First-principles data

hcp Al (space group P63/mmc), (10-10) surface, 12.3 Å film by PBE → E$_{vac}$ − E$_F$ 4.0 eV; vs measured: Al (phase not stated): work function = 4.3 eV (very clean surface, typical value)
RbMgBO3 (space group P63/mmc) by r2SCAN → computed widest gap in the density of states around E$_F$ 4.951 eV, computed E$_{LUMO}$ − E$_{HOMO}$ 4.951 eV
(110) vacancy-ordered double perovskite Cs$_2$SnCl$_6$ surface, film thickness 14.6 Å by HSE06@PBE → computed bandgap energy 4.0 eV; vs measured: bulk Cs2SnCl6 (vacancy-ordered double perovskite, Fm-3m): band gap = 3.9 eV
(100) MoReNi$_4$ surface (space group C2/m, No. 12), film thickness 3.8 Å by PBE → surface energy per unit area 2.6 J/m^2
ordered AlP$_{0.2}$As$_{0.6}$Sb$_{0.2}$ (space group R3m, No. 160) by PBEsol → mean atomic volume 24 Å^3/atom
Zn2SeTe (space group P3m1), (11-20) surface, 8.2 Å film by LAK (remark: doubtful: it includes the strain energy of another functional's geometry) → surface energy per unit area 0.2 J/m^2
TaV$_2$Co$_6$Ni$_3$ (space group R$\bar{3}$m, No. 166) by LAK (remark: doubtful) → net magnetization 0.3 Bohr magnetons per atom
(11$\bar{2}$0) AuAg$_3$ surface (space group R$\bar{3}$m, No. 166), film thickness 7.4 Å by PBE (remark: doubtful: the k-mesh, or the interpolation on it, may be too coarse) → density of electronic states g(E) within roughly 0.2 eV on either side of the Fermi level 0.316 states/eV per atom